Computed values

($\bar{1}$11) facet of monoclinic HfO$_2$ bearing 2.3 terminal and 2.3 bridging hydroxyl (OH) groups per square nanometer, HfCl4 adsorbed on a full inhibitor layer of (dimethylamino)trimethylsilane (bound by SiMe3(NMe2) + H* → SiC3H9* + C2H7N; 3.1 per nm²), less one molecule per cell,, 1.31 nm² cell, gas at 10 Pa
functional: transition-state theory on ωB97M-V//r2SCAN+rVV10
remark: not checked against measurements; the reference layer relaxed to a lower form; with estimated vibrations
base-10 logarithm of the equilibrium fractional coverage of the intact adsorbate at 250 °C, without reactions: 0.0

clean (110) surface of molybdenum, reaction MoCl5 → MoCl4* + Cl* at a full inhibitor layer of 1,3-diisopropylimidazol-2-ylidene (bound by IiPr → C9H15N2* + ½ H2; 2.0 per nm²), 1.54 nm² cell, gas at 10 Pa
functional: transition-state theory on optB88-vdW//r2SCAN+rVV10
remark: not checked against measurements; each molecule is taken to wait as the bound ion; from a constrained structure, not a true saddle; the adsorbed precursor is ionized, so this holds only at about one per cell; the product can fall back, so it assumes a further step that takes 1 s; the reference layer relaxed to a lower form; with estimated vibrations
log10 of the net rate per site in s⁻¹ at 250 °C, ignoring competing reactions: -2.6
log10 of the net rate per site in s⁻¹ at 400 °C, ignoring competing reactions: -2.3
log10 of the net rate per site in s⁻¹ at 550 °C, ignoring competing reactions: -2.1